First-principles data

compound & space group & system & method & remark & result \\
\hline
CrB-type VB & - & (010) single crystal, in-plane transport perpendicular to [001], fully diffuse surface scattering (p = 0) & r²SCAN + a Boltzmann size-effect model & not checked against measurements; its bulk resistivity comes from a calculation that missed its lab check & thin-film resistivity at 295 K and 5 nm thickness 32.3 micro-ohm cm; thin-film resistivity at 295 K and 10 nm thickness 23.3 micro-ohm cm; thin-film resistivity at 295 K and 20 nm thickness 18.2 micro-ohm cm \\
CaPd₅ & P6/mmm & (101̄1) single crystal, in-plane transport perpendicular to [1̄21̄0], fully diffuse surface scattering (p = 0) & r²SCAN + a Boltzmann size-effect model & not checked against measurements; its bulk resistivity comes from a calculation that missed its lab check & thin-film resistivity at 295 K and 5 nm thickness 33.6 micro-ohm cm; thin-film resistivity at 295 K and 10 nm thickness 26.2 micro-ohm cm; thin-film resistivity at 295 K and 20 nm thickness 22.5 micro-ohm cm \\
L12 Al3Zr & Pm-3m & averaged over orientations, single crystal with fully diffuse surfaces & RPBE + a Boltzmann size-effect model & not checked against measurements; its bulk resistivity comes from a calculation that missed its lab check & thin-film resistivity at 295 K and 5 nm thickness 19.4 micro-ohm cm; thin-film resistivity at 295 K and 10 nm thickness 14.9 micro-ohm cm; thin-film resistivity at 295 K and 20 nm thickness 12.6 micro-ohm cm; thin-film resistivity at 295 K and 50 nm thickness 11.2 micro-ohm cm \\
ScCu₂Si₂ & I4/mmm & (001) single crystal, transport along [100], fully diffuse surface scattering (p = 0) & r²SCAN + a Boltzmann size-effect model & not checked against measurements; its bulk resistivity comes from a calculation that missed its lab check & thin-film resistivity at 295 K and 5 nm thickness 18.9 micro-ohm cm; thin-film resistivity at 295 K and 10 nm thickness 14.7 micro-ohm cm; thin-film resistivity at 295 K and 20 nm thickness 12.1 micro-ohm cm \\
Re₃N & P6̄m2 & grain-boundary-free, perfectly rough surfaces (p = 0), orientationally averaged & RPBE + a Boltzmann size-effect model & not checked against measurements; its bulk resistivity comes from a calculation that missed its lab check & thin-film resistivity at 295 K and 5 nm thickness 25.3 micro-ohm cm; thin-film resistivity at 295 K and 10 nm thickness 20.5 micro-ohm cm; thin-film resistivity at 295 K and 20 nm thickness 18.1 micro-ohm cm; thin-film resistivity at 295 K and 50 nm thickness 16.8 micro-ohm cm \\
delta-TiN & - & grain-boundary-free, perfectly rough surfaces (p = 0), orientationally averaged & r²SCAN + a Boltzmann size-effect model & not checked against measurements; its bulk resistivity comes from a calculation that missed its lab check & thin-film resistivity at 295 K and 5 nm thickness 22.3 micro-ohm cm; thin-film resistivity at 295 K and 10 nm thickness 19.2 micro-ohm cm; thin-film resistivity at 295 K and 20 nm thickness 17.7 micro-ohm cm; thin-film resistivity at 295 K and 50 nm thickness 16.9 micro-ohm cm \\
Ti2PbC & P63/mmc & (10-10) top surface, current along [-12-10], single crystal with fully diffuse surfaces & r²SCAN + a Boltzmann size-effect model & not checked against measurements; its bulk resistivity comes from a calculation that missed its lab check & thin-film resistivity at 295 K and 5 nm thickness 25.0 micro-ohm cm; thin-film resistivity at 295 K and 10 nm thickness 19.8 micro-ohm cm; thin-film resistivity at 295 K and 20 nm thickness 17.1 micro-ohm cm \\
YRu₂Si₂ & I4/mmm & (111) single crystal, in-plane transport perpendicular to [11̄0], fully diffuse surface scattering (p = 0) & r²SCAN + a Boltzmann size-effect model & not checked against measurements; its bulk resistivity comes from a calculation that missed its lab check & thin-film resistivity at 295 K and 5 nm thickness 19.5 micro-ohm cm; thin-film resistivity at 295 K and 10 nm thickness 15.8 micro-ohm cm; thin-film resistivity at 295 K and 20 nm thickness 13.7 micro-ohm cm \\
NiSi & Pmmn & upper face (001), I along [100], single grain, diffuse surfaces (p = 0), lattice parameters with a less than b & r²SCAN + a Boltzmann size-effect model & not checked against measurements; its bulk resistivity comes from a calculation that missed its lab check & thin-film resistivity at 295 K and 5 nm thickness 20.8 micro-ohm cm; thin-film resistivity at 295 K and 10 nm thickness 16.5 micro-ohm cm; thin-film resistivity at 295 K and 20 nm thickness 13.9 micro-ohm cm \\
Heusler Ni₂HfAl & Fm3̄m & (111) single crystal, transport along [101̄], fully diffuse surface scattering (p = 0) & r²SCAN + a Boltzmann size-effect model & not checked against measurements; its bulk resistivity comes from a calculation that missed its lab check & thin-film resistivity at 295 K and 5 nm thickness 51.7 micro-ohm cm; thin-film resistivity at 295 K and 10 nm thickness 44.6 micro-ohm cm; thin-film resistivity at 295 K and 20 nm thickness 41.4 micro-ohm cm \\
CsCl-type PdAl & - & (110) single crystal, in-plane transport perpendicular to [001], fully diffuse surface scattering (p = 0) & r²SCAN + a Boltzmann size-effect model & not checked against measurements; its bulk resistivity comes from a calculation that missed its lab check & thin-film resistivity at 295 K and 5 nm thickness 14.6 micro-ohm cm; thin-film resistivity at 295 K and 10 nm thickness 10.9 micro-ohm cm; thin-film resistivity at 295 K and 20 nm thickness 9.00 micro-ohm cm \\
Ga & Cmcm & (011) single crystal, in-plane transport perpendicular to [100], fully diffuse surface scattering (p = 0) & r²SCAN + a Boltzmann size-effect model & the lattice has imaginary phonons at 295 K in one or more functionals & thin-film resistivity at 295 K and 5 nm thickness 19.5 micro-ohm cm; thin-film resistivity at 295 K and 10 nm thickness 14.6 micro-ohm cm; thin-film resistivity at 295 K and 20 nm thickness 12.1 micro-ohm cm \\
tetragonal YC₂ & - & (100) single crystal, in-plane transport perpendicular to [010], fully diffuse surface scattering (p = 0) & r²SCAN + a Boltzmann size-effect model & not checked against measurements; its bulk resistivity comes from a calculation that missed its lab check & thin-film resistivity at 295 K and 5 nm thickness 16.3 micro-ohm cm; thin-film resistivity at 295 K and 10 nm thickness 13.1 micro-ohm cm; thin-film resistivity at 295 K and 20 nm thickness 11.5 micro-ohm cm \\
Zr₃Al & Pm3̄m & (111) single crystal, in-plane transport perpendicular to [101̄], fully diffuse surface scattering (p = 0) & r²SCAN + a Boltzmann size-effect model & not checked against measurements; its bulk resistivity comes from a calculation that missed its lab check & thin-film resistivity at 295 K and 5 nm thickness 47.8 micro-ohm cm; thin-film resistivity at 295 K and 10 nm thickness 41.8 micro-ohm cm; thin-film resistivity at 295 K and 20 nm thickness 38.7 micro-ohm cm \\
α′-Ag3In & Pm-3m & averaged over orientations, single crystal with fully diffuse surfaces & PBEsol + a Boltzmann size-effect model & not checked against measurements; its bulk resistivity comes from a calculation that missed its lab check & thin-film resistivity at 295 K and 5 nm thickness 13.3 micro-ohm cm; thin-film resistivity at 295 K and 10 nm thickness 9.43 micro-ohm cm; thin-film resistivity at 295 K and 20 nm thickness 7.26 micro-ohm cm; thin-film resistivity at 295 K and 50 nm thickness 5.89 micro-ohm cm \\
CaAg & Cmcm & (001) single crystal, transport along [100], fully diffuse surface scattering (p = 0) & r²SCAN + a Boltzmann size-effect model & not checked against measurements; its bulk resistivity comes from a calculation that missed its lab check & thin-film resistivity at 295 K and 5 nm thickness 25.1 micro-ohm cm; thin-film resistivity at 295 K and 10 nm thickness 20.5 micro-ohm cm; thin-film resistivity at 295 K and 20 nm thickness 17.7 micro-ohm cm \\
ZrSi2-type LuGe₂ & - & (001) single crystal, transport along [100], fully diffuse surface scattering (p = 0) & r²SCAN + a Boltzmann size-effect model & not checked against measurements; its bulk resistivity comes from a calculation that missed its lab check & thin-film resistivity at 295 K and 5 nm thickness 40.3 micro-ohm cm; thin-film resistivity at 295 K and 10 nm thickness 30.8 micro-ohm cm; thin-film resistivity at 295 K and 20 nm thickness 26.1 micro-ohm cm \\
YRh₂Si₂ & I4/mmm & (110) single crystal, transport along [11̄0], fully diffuse surface scattering (p = 0) & r²SCAN + a Boltzmann size-effect model & not checked against measurements; its bulk resistivity comes from a calculation that missed its lab check & thin-film resistivity at 295 K and 5 nm thickness 41.2 micro-ohm cm; thin-film resistivity at 295 K and 10 nm thickness 33.6 micro-ohm cm; thin-film resistivity at 295 K and 20 nm thickness 29.4 micro-ohm cm \\
D022 Al₃Nb & - & Al3Ti-type (D0_22) monocrystal with (110) top facet, current flow in the plane of that facet and normal to [11̄1], zero surface specularity & r²SCAN + a Boltzmann size-effect model & not checked against measurements; its bulk resistivity comes from a calculation that missed its lab check & thin-film resistivity at 295 K and 5 nm thickness 93.6 micro-ohm cm; thin-film resistivity at 295 K and 10 nm thickness 62.7 micro-ohm cm; thin-film resistivity at 295 K and 20 nm thickness 44.7 micro-ohm cm \\
Ti3AlC2 & P63/mmc & (10-11) top surface, current along [-12-10], single crystal with fully diffuse surfaces & r²SCAN + a Boltzmann size-effect model & not checked against measurements; its bulk resistivity comes from a calculation that missed its lab check & thin-film resistivity at 295 K and 5 nm thickness 30.0 micro-ohm cm; thin-film resistivity at 295 K and 10 nm thickness 21.2 micro-ohm cm; thin-film resistivity at 295 K and 20 nm thickness 16.4 micro-ohm cm \\
MnP-type PdSi & Pnma & (001) single crystal, in-plane transport perpendicular to [010], fully diffuse surface scattering (p = 0) & r²SCAN + a Boltzmann size-effect model & not checked against measurements; its bulk resistivity comes from a calculation that missed its lab check & thin-film resistivity at 295 K and 5 nm thickness 17.4 micro-ohm cm; thin-film resistivity at 295 K and 10 nm thickness 14.9 micro-ohm cm; thin-film resistivity at 295 K and 20 nm thickness 13.5 micro-ohm cm \\
Nb₃Be₂ & P4/mbm & (111) single crystal, in-plane transport perpendicular to [101̄], fully diffuse surface scattering (p = 0) & r²SCAN + a Boltzmann size-effect model & not checked against measurements; its bulk resistivity comes from a calculation that missed its lab check & thin-film resistivity at 295 K and 5 nm thickness 56.1 micro-ohm cm; thin-film resistivity at 295 K and 10 nm thickness 50.5 micro-ohm cm; thin-film resistivity at 295 K and 20 nm thickness 47.8 micro-ohm cm \\
Hf2Si & I4/mcm & (100) top surface, current along [001], single crystal with fully diffuse surfaces & r²SCAN + a Boltzmann size-effect model & not checked against measurements; its bulk resistivity comes from a calculation that missed its lab check & thin-film resistivity at 295 K and 5 nm thickness 20.5 micro-ohm cm; thin-film resistivity at 295 K and 10 nm thickness 16.9 micro-ohm cm; thin-film resistivity at 295 K and 20 nm thickness 15.0 micro-ohm cm \\
C14 ScRu₂ & - & grain-boundary-free, perfectly rough surfaces (p = 0), orientationally averaged & RPBE + a Boltzmann size-effect model & not checked against measurements; its bulk resistivity comes from a calculation that missed its lab check & thin-film resistivity at 295 K and 5 nm thickness 82.4 micro-ohm cm; thin-film resistivity at 295 K and 10 nm thickness 76.0 micro-ohm cm; thin-film resistivity at 295 K and 20 nm thickness 73.0 micro-ohm cm; thin-film resistivity at 295 K and 50 nm thickness 71.3 micro-ohm cm \\
TaB & Cmcm & (100) top surface, current in that plane and perpendicular to [001], single crystal with fully diffuse surfaces & r²SCAN + a Boltzmann size-effect model & not checked against measurements; its bulk resistivity comes from a calculation that missed its lab check & thin-film resistivity at 295 K and 5 nm thickness 18.1 micro-ohm cm; thin-film resistivity at 295 K and 10 nm thickness 13.4 micro-ohm cm; thin-film resistivity at 295 K and 20 nm thickness 10.8 micro-ohm cm \\
L12 Cu3Au & Pm-3m & averaged over orientations, single crystal with fully diffuse surfaces & RPBE + a Boltzmann size-effect model & not checked against measurements; its bulk resistivity comes from a calculation that missed its lab check & thin-film resistivity at 295 K and 5 nm thickness 11.5 micro-ohm cm; thin-film resistivity at 295 K and 10 nm thickness 7.70 micro-ohm cm; thin-film resistivity at 295 K and 20 nm thickness 5.59 micro-ohm cm; thin-film resistivity at 295 K and 50 nm thickness 4.20 micro-ohm cm \\
SnP & I4mm & averaged over orientations, single crystal with fully diffuse surfaces & PBEsol + a Boltzmann size-effect model & not checked against measurements; its bulk resistivity comes from a calculation that missed its lab check & thin-film resistivity at 295 K and 5 nm thickness 33.7 micro-ohm cm; thin-film resistivity at 295 K and 10 nm thickness 23.8 micro-ohm cm; thin-film resistivity at 295 K and 20 nm thickness 18.4 micro-ohm cm; thin-film resistivity at 295 K and 50 nm thickness 15.0 micro-ohm cm \\
YCo₂B₂ & I4/mmm & grain-boundary-free, perfectly rough surfaces (p = 0), orientationally averaged & RPBE + a Boltzmann size-effect model & not checked against measurements; its bulk resistivity comes from a calculation that missed its lab check & thin-film resistivity at 295 K and 5 nm thickness 28.6 micro-ohm cm; thin-film resistivity at 295 K and 10 nm thickness 21.2 micro-ohm cm; thin-film resistivity at 295 K and 20 nm thickness 17.2 micro-ohm cm; thin-film resistivity at 295 K and 50 nm thickness 14.8 micro-ohm cm \\
W₂CoB₂ & Immm & (010) single crystal, in-plane transport perpendicular to [100], fully diffuse surface scattering (p = 0) & r²SCAN + a Boltzmann size-effect model & not checked against measurements; its bulk resistivity comes from a calculation that missed its lab check & thin-film resistivity at 295 K and 5 nm thickness 42.9 micro-ohm cm; thin-film resistivity at 295 K and 10 nm thickness 33.7 micro-ohm cm; thin-film resistivity at 295 K and 20 nm thickness 29.0 micro-ohm cm \\
NiAs-type PtBi & P6₃/mmc & (0001) single crystal, transport along [112̄0], fully diffuse surface scattering (p = 0) & r²SCAN + a Boltzmann size-effect model & not checked against measurements; its bulk resistivity comes from a calculation that missed its lab check & thin-film resistivity at 295 K and 5 nm thickness 20.4 micro-ohm cm; thin-film resistivity at 295 K and 10 nm thickness 15.5 micro-ohm cm; thin-film resistivity at 295 K and 20 nm thickness 12.8 micro-ohm cm \\
LaCu2 & P6/mmm & averaged over orientations, single crystal with fully diffuse surfaces & RPBE + a Boltzmann size-effect model & not checked against measurements; its bulk resistivity comes from a calculation that missed its lab check & thin-film resistivity at 295 K and 5 nm thickness 32.4 micro-ohm cm; thin-film resistivity at 295 K and 10 nm thickness 26.1 micro-ohm cm; thin-film resistivity at 295 K and 20 nm thickness 22.9 micro-ohm cm; thin-film resistivity at 295 K and 50 nm thickness 21.1 micro-ohm cm \\
Re2C & P63/mmc & (10-11) top surface, current in that plane and perpendicular to [-12-10], single crystal with fully diffuse surfaces & r²SCAN + a Boltzmann size-effect model & not checked against measurements; its bulk resistivity comes from a calculation that missed its lab check & thin-film resistivity at 295 K and 5 nm thickness 10.2 micro-ohm cm; thin-film resistivity at 295 K and 10 nm thickness 7.53 micro-ohm cm; thin-film resistivity at 295 K and 20 nm thickness 6.10 micro-ohm cm \\